Q: What does r²SCAN give for the (001) surface of NaCrF6 (Fm-3m) (12.2 Å film) (remark: doubtful: the run may have ended in a false, metastable or unconverged electronic or spin state)?
A: The work function Φ is 8.05 eV.

Q: What does r²SCAN give for the (110) surface plane of Al4Co3Mn (P4/mmm) (4.0 Å thick) (remark: doubtful)?
A: The near-E_F spin polarization is -37.76 %.

Q: What does rVV10 give for a neutral Te vacancy (site 9 of 9) in BiSb5Te9 (P3m1) (pure-element reservoirs, 45-atom supercell)?
A: The ΔE_f is 1.60 eV.

Q: What does HISS give for a neutral Hf vacancy (site 1 of 3) in TiHf2N2O3 (Amm2) (48-atom simulation cell)?
A: The calculated max. energy gap near E_F is 2.846 eV, the calculated E_LUMO − E_HOMO is 2.846 eV, the total magnetization of the cell is 4 μB and the maximum local spin moment is 1.553 μB.

Q: What does r²SCAN give for an Y atom occupying a Zr lattice site in a sheet of SnZrSe4 (1 in every 4 substituted)?
A: The work function Φ is 6.49 eV.

Q: What does r²SCAN give for In6Au2Pd (Immm)?
A: The cell volume per atom is 23.0 Å^3/atom.

Task: estimate the LDA result for the (110) surface of Sr2AuN (P21/m) (8.9 Å film).
Answer: electron affinity (EA) 1.56 eV

Q: What does SCAN+rVV10 give for the (11-20) surface plane of Al3Ag4 (R-3m) (4.3 Å thick) (remark: doubtful: it includes the strain energy of another functional's geometry)?
A: The γ_surf is 1.27 J/m^2.

Q: What does mTASK give for Al5AsP3Sb (Cm)?
A: The calculated band gap E_g is 1.63 eV.

Q: What does PBEsol+SOC give for a sheet of Ca2MnI6 (R-3) (2 layers)?
A: The maximum local spin moment is 4.363 μB and the max. abs. orbital moment on a single atom is 0.024 μB.

Task: estimate the r²SCAN result for the (10-10) surface plane of RhHfGe (P-62m) (11.3 Å thick).
Answer: γ_surf 2.38 J/m^2

Q: What does rev-vdW-DF2 give for a neutral Rh vacancy in Ga3RhSr (I4mm) (pure-element reservoirs, 25-atom supercell) (remark: doubtful: it includes the strain energy of another functional's geometry)?
A: The ΔE_f is 1.37 eV.

Task: estimate the LDA result for a W atom occupying a Nb lattice site (next to 3 C and 3 N) in Nb2Zr3CN4 (Cm) (1 in every 6 substituted).
Answer: D(E) averaged from about 0.4 eV below to about 0.4 eV above E_F 0.332 states/eV per atom

Q: What does PET-OMat-S (machine-learned potential) give for neutral Sb on the Cu site in SnCu4Sb (F-43m) (pure-element reservoirs, 24-atom supercell)?
A: The ΔE_f is 0.96 eV.

Task: estimate the HSE result for tetragonal YC2.
Answer: D(E) averaged from about 0.4 eV below to about 0.4 eV above E_F 0.210 states/eV per atom

Task: estimate the r²SCAN result for Co3Cr (P4/mmm).
Answer: lattice constant a 2.453 Å and unit cell dimension c 7.261 Å

Task: estimate the r²SCAN result for the (110) surface plane of LiSb3O4Cl2 (Amm2) (3.7 Å thick).
Answer: electron affinity (EA) 2.46 eV

Q: What does r²SCAN give for a neutral Au vacancy (site 1 of 2) in BiAu3Sr2 (Fmmm) (pure-element reservoirs, 36-atom supercell)?
A: The ΔE_f is 0.99 eV.

Task: estimate the HSEsol result for the (11-20) surface plane of NiRbBr3 (P63/mmc) (7.2 Å thick) (remark: not the ground state).
Answer: ionization potential 6.79 eV

Task: estimate the r²SCAN+rVV10 result for O substituting for N in Ti4InGeN2 (P-6m2) (1 in 8).
Answer: substitution energy -0.91 eV

Q: What does DD-PBE0 give for NaCsSe (P4/nmm)?
A: The calculated max. energy gap near E_F is 3.776 eV and the calculated E_LUMO − E_HOMO is 3.776 eV.

Task: estimate the rev-vdW-DF2 result for La2SiBr2 (C2/m).
Answer: shear modulus (VRH average) 13.68 GPa, Young's modulus E in the Hill approximation 34.78 GPa and polycrystalline Poisson's ratio ν (Hill average) 0.271

Task: estimate the rVV10 result for Nb5SeO (Cmmm).
Answer: cell volume per atom 18.5 Å^3/atom

Q: What does GGA-PBEsol give for the (010) surface plane of ordered In0.5Al0.5Se (P-1) (10.1 Å thick)?
A: The ⟨d_NN⟩ is 2.533 Å, the slab thickness between the outermost nuclei is 8.464 Å and the minimum distance between any two atoms is 2.386 Å.

Q: What does rVV10 give for ScSbSe2S (Pm)?
A: The cell volume per atom is 26.1 Å^3/atom.

Q: What does optB86b-vdW give for the (110) surface plane of InAgLaMg (F-43m) (7.7 Å thick) (remark: doubtful: it includes the strain energy of another functional's geometry)?
A: The γ_surf is 0.95 J/m^2.

Q: What does r²SCAN give for a F atom occupying a C lattice site in 211 MAX phase AlNb2C (1 in every 8 substituted)?
A: The lattice constant a is 3.076 Å, the unit cell dimension c is 14.23 Å, the avg. dopant–NN distance (6 neighbors) is 2.350 Å and the relative change in mean atomic volume is 0.054 %.

Task: estimate the HLE16 result for kaliochalcite (KH3Cu2S2O10).
Answer: maximum local spin moment 0.527 μB

Task: estimate the HSE result for Eu2RuH6 (Fm-3m).
Answer: maximum local spin moment 6.874 μB

Task: estimate the SG4 result for neutral Yb on the Cu site in Cu4Yb3Si4 (C2/m) (pure-element reservoirs, 33-atom supercell) (remark: doubtful: it includes the strain energy of another functional's geometry).
Answer: ΔE_f 0.92 eV

Q: What does GGA-PBEsol give for ordered ScTe0.25Se0.75 (Pm-3m) (remark: doubtful: the cell and its end members may not have kept one structure)?
A: The energy of mixing ΔE_mix (reference states: ScSe and ScTe, both in space group Fm-3m) is 53.18 meV/atom.

Task: estimate the r²SCAN result for the (101) surface plane of MoZr5 (P4/mmm) (12.7 Å thick) (remark: doubtful: the cells may differ in a second way, such as a distortion that only some of them made, so their differences needn't come from the stated change).
Answer: γ_surf 1.89 J/m^2